non-crystalline In-Zn oxide of metal composition In:Zn = 1:2, Zn atom (bonded to 4 O; 2.27 Å from the defect) at interstitial H (charge +1; as a hydroxyl; nearest metals Zn at 2.3 Å, In at 2.7 Å, Zn at 2.8 Å, In at 2.9 Å and Zn at 3.0 Å) by r2SCAN meta-GGA (remark: such values missed their lab check; a learned potential made the glass; includes a lasting rearrangement of the glass) → ⁶⁷Zn C_Q -23.9 MHz, EFG tensor asymmetry 0.63
reaction Rh(EtCp)(cod)* → Rh(cyclo[CH2CH2CHCHCH2CHCHCH])(EtCp)* + H* on Rh(111) precovered with 5.7 NH per nm², 1.57 nm² cell, cod: 1,5-cyclooctadiene by optB88-vdW//rev-vdW-DF2 (remark: the same calculation in rev-vdW-DF2 missed its lab check on clean surfaces' barriers; it binds differently on the clean surface) → ΔE$_{TS}$ relative to the clean surface (gas-phase reference for both) 0.97 eV
clean (100) facet of TiN, ordered monolayer of the thiol C11H25NS (R-SH → RS* + ½ H2, R = 11-aminoundecyl), coverage 4.48 molecules nm⁻², 2 per surface cell by optB88-vdW on rev-vdW-DF2 geometries (remark: this kind of calculation missed its lab check; such changes were mostly too negative; noisy by about 0.05 eV) → work function shift ΔΦ on coating 1.18 eV
non-crystalline In-Ga oxide of metal composition In:Ga = 2:1, In atom (bonded to 5 O and 1 H; to 6 O without the defect; 2.28 Å from the defect) at an O vacancy holding one H (charge -1; as H on metal; the missing O was bonded to 2 In and 2 Ga; nearest metals In at 1.9 Å, Ga at 1.9 Å, Ga at 2.1 Å, In at 2.6 Å and Ga at 3.5 Å) by r2SCAN meta-GGA (remark: such values missed their lab check, which had only other elements; a learned potential made the glass; metals trap two of the electrons, and in HSE06 such forms are almost never as stable as charge +1) → ¹¹⁵In NQCC (C_Q) -223 MHz, EFG tensor asymmetry 0.79
V_N near the SiO$_2$/Al$_{0.25}$Ga$_{0.75}$N interface on the polar faces of Al$_{0.25}$Ga$_{0.75}$N, 3.9 Å into the Al0.25Ga0.75N from interface 1, the metal face, (0001), of Al0.25Ga0.75N against SiO2, at a site bonded to 2 Al + 2 Ga by HISS (remark: one site in one model; shallow levels aren't counted; includes a wider rearrangement of the stack) → q(E$_F$ = E$_{VBM}$), Al$_{0.25}$Ga$_{0.75}$N 3 e, stable charge q at the Al$_{0.25}$Ga$_{0.75}$N conduction-band edge Fermi level position -1 e
H-terminated Ge(100)-(2×1) (one H per dimer atom), etch step (*Ge)GeH3 + *Ge-H → *Ge + *Ge + GeH4(g) (GeH4 leaving, with a neighbour's H; once the site has reacted with 2 H2), 1.28 nm² surface cell by HSE06-D3(BJ)//r2SCAN+rVV10 with a ωB97M-V cluster correction (remark: not checked against measurements; may include the relief of strain in an etched pit) → reaction energy to the adsorbed final state, before desorption 1.44 eV
regular Al atom (as a self-trapping site) near the interface of amorphous Al2O3 on amorphous InGaZn4O7, 3.7 Å into the amorphous Al2O3 from interface 2, at a site bonded to 4 O, Fermi level at the VBM of amorphous InGaZn4O7 by r2SCAN meta-GGA (remark: one site in one model; not checked against measurements) → ΔE$_f$ for charge 0 relative to the neutral site as built 0.00 eV
aqueous-phase rupture of the Si–O linkage in Si(OH)F$_2$-OSi(OH)$_3$, a cluster mimicking SiO$_2$, by OH⁻ in the presence of N(CH$_3$)$_4$⁺, 3 extra explicit H2O, [preassociated etchant] = 1 M, associative mechanism by LC-ωPBE-D3(BJ)/SMD//B3LYP-D4 (remark: this method missed its lab check; in ωB97M-V/SMD it lies below a neighboring minimum, so is no barrier from that side) → relative Gibbs energy of TS1 (Si-O formation, 25 °C, separated reactants taken as zero) -18.3 kJ/mol